DFT results

GaN with dual cation substitution by Ca (8.33%) and Ti (8.33%) in the layered-hexagonal (h-BN-type) phase, layers held planar, clamped to the wurtzite phase's (0001) plane at +2% biaxial strain, one quasi-random Ga40Ca4Ti4N48 cell by r2SCAN+rVV10 → average volume per cation 22.57 Å^3, axial ratio 1.445, (σxx + σyy)/2 with z along the plane normal, tensile positive -9.3 GPa
antipolar Pbca phase of ZrO2 with Mg substituted on 6.25% of the cation sites and 3.12% of the O sites vacant for charge compensation, clamped to the polar phase's (001) plane at 0% biaxial strain, in its own lowest orientation, one quasi-random Zr30Mg2O62 cell by r2SCAN+rVV10 → average volume per cation 33.78 Å^3, (σxx + σyy)/2 with z along the plane normal, tensile positive 2.3 GPa
wurtzite AlN co-doped with Mg (25% of cation sites) and W (8.33% of cation sites), stress-free, one quasi-random Al32Mg12W4N48 cell, lowest unconstrained path found for polarization reversal in 48 formula units by r2SCAN+rVV10 → V‡ per cation site 22.62 Å^3, c/a ratio at the transition state 1.557, computed energy band gap (at the transition state) 0.38 eV
polar orthorhombic (Pca21) Hf0.25Zr0.75O2 with Ba on 6.25% of the cation sites and compensating vacancies on 3.12% of the O sites, stress-free, one quasi-random Zr23Hf7Ba2O62 cell, uniform polarization reversal with oxygen crossing the cation planes, through Pbcm by r2SCAN+rVV10 → V‡ per cation site 33.84 Å^3, computed energy band gap (at the transition state) 3.89 eV
wurtzite AlN co-doped with Mg (16.7% of cation sites) and Zr (16.7% of cation sites), (0001) film at -1% biaxial strain, one quasi-random Al32Mg8Zr8N48 cell, uniform polarization reversal through the layered hexagonal structure by r2SCAN+rVV10 → V‡ per cation site 20.53 Å^3, c/a ratio at the transition state 1.433, computed energy band gap (at the transition state) 1.01 eV
polar orthorhombic (Pca21) Hf0.5Zr0.5O2 with Pr on 18.8% of the cation sites and compensating vacancies on 4.69% of the O sites, stress-free, one quasi-random Hf13Zr13Pr6O61 cell by r2SCAN+rVV10 (remark: the polar phase is strongly distorted) → average volume per cation 35.14 Å^3, average polar distortion amplitude per anion, measured from the fluorite positions 0.164 Å
polar orthorhombic (Pca21) HfO2 with Y on 6.25% of the cation sites and compensating vacancies on 1.56% of the O sites, (001) film at 0% biaxial strain, one quasi-random Hf30Y2O63 cell, uniform polarization reversal with the polar and spacer layers swapping roles by r2SCAN+rVV10 → V‡ per cation site 33.49 Å^3, computed energy band gap (at the transition state) 4.32 eV
wurtzite Al0.67Sc0.33N with Hf on 8.33% of the cation sites and C on 8.33% of the anion sites, stress-free, one quasi-random Al28Sc16Hf4C4N44 cell, lowest unconstrained path found for polarization reversal in 48 formula units by r2SCAN+rVV10 → V‡ per cation site 23.56 Å^3, c/a ratio at the transition state 1.394, computed energy band gap (at the transition state) 1.68 eV
antipolar orthorhombic (Pbca) ZrO2 with La on 6.25% of the cation sites and Nb on 6.25% of the cation sites, clamped to the polar phase's (001) plane at +2% biaxial strain, in its own lowest orientation, one quasi-random Zr28La2Nb2O64 cell by r2SCAN+rVV10 → average volume per cation 34.95 Å^3, (σxx + σyy)/2 with z along the plane normal, tensile positive 7.3 GPa
zinc-blende AlN co-doped with 8.33% Ti on the cation sublattice and 8.33% C on the anion sublattice, stress-free, one quasi-random Al44Ti4C4N44 cell by r2SCAN+rVV10 → average volume per cation 21.29 Å^3
polar orthorhombic (Pca21) Hf0.5Zr0.5O2, (011) film at +3% biaxial strain, one quasi-random Hf16Zr16O64 cell, uniform polarization reversal with the polar and spacer layers swapping roles by r2SCAN+rVV10 → V‡ per cation site 35.27 Å^3, computed energy band gap (at the transition state) 4.91 eV
wurtzite BeO with Mg on 16.7% of the cation sites, stress-free, one quasi-random Be40Mg8O48 cell, lowest unconstrained path found for polarization reversal in 48 formula units by r2SCAN+rVV10 → V‡ per cation site 15.42 Å^3, c/a ratio at the transition state 1.633, computed energy band gap (at the transition state) 6.51 eV
GaN with dual cation substitution by Mg (16.7%) and Zr (16.7%) in the layered-hexagonal (h-BN-type) phase, layers held planar, clamped to the wurtzite phase's (0001) plane at 0% biaxial strain, one quasi-random Ga32Mg8Zr8N48 cell by r2SCAN+rVV10 → average volume per cation 22.90 Å^3, axial ratio 1.490, (σxx + σyy)/2 with z along the plane normal, tensile positive -18.2 GPa
GaN with dual cation substitution by Mg (8.33%) and Hf (8.33%) in the layered-hexagonal (h-BN-type) phase, layers held planar, clamped to the wurtzite phase's (0001) plane at -2% biaxial strain, one quasi-random Ga40Mg4Hf4N48 cell by r2SCAN+rVV10 → average volume per cation 22.50 Å^3, axial ratio 1.641, (σxx + σyy)/2 with z along the plane normal, tensile positive -28.7 GPa
antipolar Pbca phase of ZrO2 with Al substituted on 12.5% of the cation sites and 3.12% of the O sites vacant for charge compensation, clamped to the polar phase's (001) plane at +2% biaxial strain, in its own lowest orientation, one quasi-random Zr28Al4O62 cell by r2SCAN+rVV10 → average volume per cation 33.78 Å^3, (σxx + σyy)/2 with z along the plane normal, tensile positive 7.8 GPa
wurtzite AlN with Mg and Hf substituting for 25% and 25% of all cations, respectively, and confined to every second (0001) plane, stress-free, Al24Mg12Hf12N48 cell, lowest unconstrained path found for polarization reversal in 48 formula units by r2SCAN+rVV10 → V‡ per cation site 23.32 Å^3, c/a ratio at the transition state 1.346, computed energy band gap (at the transition state) 2.49 eV